formula, space group, case, theory, average isomer shift relative to CaSnO₃ or SnO₂ [mm/s]
HgSn₃SbP, "P2₁/m, #11", 119Sn Mössbauer parameters, r2SCAN+rVV10, 2.76
CaNiSn3, Cmmm, 119Sn Mössbauer spectrum, r2SCAN meta-GGA, 1.95
zinc tin arsenide ZnSn₂As₃, "Cc, #9", 119Sn Mössbauer parameters, r2SCAN+rVV10, 2.20
Sr3AlSn2, Pnma, 119Sn Mössbauer spectrum, r2SCAN meta-GGA, 1.89
Sn3AsTeSe, P21/m, 119Sn Mössbauer spectrum, r2SCAN+rVV10, 3.22
Mg6InSn12, R-3, 119Sn Mössbauer spectrum, r2SCAN meta-GGA, 2.73
Sr₂NiPt₄Sn₃ intermetallic, "P4̄m2, #115", 119Sn Mössbauer parameters, r2SCAN meta-GGA, 1.66
InSn₅ intermetallic, "Cmmm, #65", 119Sn Mössbauer parameters, r2SCAN meta-GGA, 2.90
Ba7Sn3N2, Cmmm, 119Sn Mössbauer spectrum, r2SCAN meta-GGA, 2.06
Ba₂Zn₃AlSn₄ intermetallic, "P4̄m2, #115", 119Sn Mössbauer parameters, r2SCAN meta-GGA, 2.03
Ba₂InGa₃Sn₄ intermetallic, "P4̄m2, #115", 119Sn Mössbauer parameters, r2SCAN meta-GGA, 2.18
CaCuSn2, Immm, 119Sn Mössbauer spectrum, r2SCAN meta-GGA, 2.12
NiPtAu2Sn6, P21/c, 119Sn Mössbauer spectrum, r2SCAN meta-GGA, 2.27
LiTlSn2Br6, R3, 119Sn Mössbauer spectrum, r2SCAN+rVV10, 4.01
Sr₂RhIrSn₄ intermetallic, "Amm2, #38", 119Sn Mössbauer parameters, r2SCAN meta-GGA, 1.89
Na₅GaSn₂ intermetallic, "P2₁/m, #11", 119Sn Mössbauer parameters, r2SCAN meta-GGA, 2.04
Y₃Al₂Sn₄ intermetallic, "C2/m, #12", 119Sn Mössbauer parameters, r2SCAN meta-GGA, 2.00
ZrAuSn₂ intermetallic, "P4/nmm, #129", 119Sn Mössbauer parameters, r2SCAN meta-GGA, 1.95
Ba₃Ga₂Sn₄ intermetallic, "C2/m, #12", 119Sn Mössbauer parameters, r2SCAN meta-GGA, 2.04
Pr₃Rh₄Sn₁₃ intermetallic, "Pm3̄n, #223", 119Sn Mössbauer parameters, r2SCAN meta-GGA, 2.15
La₄Mg₅Sn₆ intermetallic, "Cmc2₁, #36", 119Sn Mössbauer parameters, r2SCAN meta-GGA, 1.88
BaSn2S4, Pnma, 119Sn Mössbauer spectrum, r2SCAN+rVV10, 2.68
iron monostannide, "C2/m, #12", 119Sn Mössbauer parameters, r2SCAN meta-GGA, 1.86
ordered In₁.₇₅Ga₀.₂₅Sn, "C2/m, #12", 119Sn Mössbauer parameters, r2SCAN meta-GGA, 2.63
Ca3Au8Sn3, C2/m, 119Sn Mössbauer spectrum, r2SCAN meta-GGA, 1.87
Sr3Al2Sn3, Cmcm, 119Sn Mössbauer spectrum, r2SCAN meta-GGA, 1.98
Ca₂Ni₄AlSn₃ intermetallic, "P4̄m2, #115", 119Sn Mössbauer parameters, r2SCAN meta-GGA, 1.72
Gd3BiSn4O14, R-3m, 119Sn Mössbauer spectrum, r2SCAN meta-GGA, 0.12
LaCo₂Sn₂ intermetallic, "C2/m, #12", 119Sn Mössbauer parameters, r2SCAN meta-GGA, 1.74
SrRu₂Sn₃ intermetallic, "Cmcm, #63", 119Sn Mössbauer parameters, r2SCAN meta-GGA, 1.70
SrMg₂Sn₂ intermetallic, "P4/nmm, #129", 119Sn Mössbauer parameters, r2SCAN meta-GGA, 1.93
Zr4NbNi5Sn5, R3m, 119Sn Mössbauer spectrum, r2SCAN meta-GGA, 1.50